Calculated properties

compound  case  method  remark  isotropic value of the ⁶⁷Zn hyperfine A tensor [MHz]  ⁶⁷Zn hyperfine principal value (smallest in magnitude) [MHz]  principal ⁶⁷Zn hyperfine coupling constant of intermediate magnitude [MHz]  largest-magnitude principal value of the ⁶⁷Zn hyperfine tensor [MHz]
glassy InGaZnO4  Zn atom (neighbours O at 1.92, 1.97 and 1.98 Å; H at 1.65 and 1.75 Å; nearest metal Zn at 2.95 Å; 1.65 Å from the defect) at an O vacancy holding two H (charge +1; as two H on metals; the missing O was bonded to 3 In and 1 Zn; nearest metals Zn at 1.7 Å, In at 2.3 Å, In at 2.3 Å, In at 2.5 Å and Zn at 3.0 Å)  HSE06 on r²SCAN geometries  a learned potential made the glass; the structure isn't a minimum in HSE06; the isotropic part lacks core polarization; this form is never the stable one in HSE06  -66.2  -54.7  -60.3  -83.5